Al2Ga3P2Sb3 (R3m), (11-20) surface, 4.1 Å film / r2SCAN meta-GGA / ionization energy 5.48 eV
Ni3PdPt2Fe2 (P4mm), lithium on the nickel site (Li_{Ni}) (next to 4 Fe, 6 Ni and 2 Pd), 1 in 12 / SevenNet-l3i5 (machine-learned potential) (remark: doubtful: it relaxed to a cell whose proportions differ from the given one's by over 8%) / substitution energy -0.28 eV
In8P3As5 (P3m1), Hg substituting for In (site 3 of 8), 1 in 24 / r2SCAN+D4 (remark: doubtful: it includes the strain energy of another functional's geometry) / substitution energy 1.56 eV
ordered Mg0.5Zn0.5Te (Pna21), (010) surface, 13.3 Å film / r2SCAN+D3(BJ)-ATM / surface energy 0.39 J/m²
AgYSSe (P21), arsenic on the selenium site (As_{Se}), 1 in 8 / r2SCAN-L (remark: doubtful) / net spin moment of the cell 0.925 μB
Fe6MgGe4, film with its surfaces parallel to the (0001) planes, about 13 Å thick (on the ordered crystal's own axes), with Si for the outermost Ge / r2SCAN meta-GGA / density of states within about 0.2 eV of the Fermi level 0.492 states/eV per atom / spin polarisation near the Fermi level -7.17 % / largest spin moment on one atom 2.569 μB
MgAu5Bi (P4/mmm), neutral Au vacancy (10-fold site), 28-atom cell, from the pure elements / PET-MAD-S 1.6 (machine-learned potential) / formation energy 0.52 eV
GaIn2Zn2Ge (P1) / r2SCAN meta-GGA / density of states within about 0.4 eV of the Fermi level 0.330 states/eV per atom
pyrochlore-type scandium disilicate / DFT (PBEsol) (remark: doubtful: two programs disagree under PBEsol) / extinction coefficient at 193 nm 1.005
Sn2Sr3O7 (Cmcm) / HSE06 hybrid DFT (remark: doubtful: it includes the strain energy of another functional's geometry) / formation energy -2.37 eV per atom
Mo13Nb3 (Pm-3m) / DFT (PBEsol) / bulk modulus 263 GPa
AlAuHf (P63/mmc) / DFT (PBEsol) (remark: without LO-TO splitting) / highest zone-center phonon 326 cm⁻¹
Nb4MgO10 (P1) / r2SCAN meta-GGA / lattice constant a 5.038 Å / lattice constant b 5.610 Å / lattice constant c 6.909 Å
Li3HTeO4 (P21/m), lead on the lithium site (Pb_{Li}) (site 1 of 2), 1 in 12 / PET-OMat-S+D3(BJ) (machine-learned potential) / substitution energy 3.49 eV
Cd3Hg2S4Te (Imm2) / HSE06 hybrid DFT / volume 27.4 Å³ per atom
Cs2GeCl4Br2 (I4/mmm) / AM05 / lowest optical phonon at the zone centre (negative if imaginary) 37.15 cm⁻¹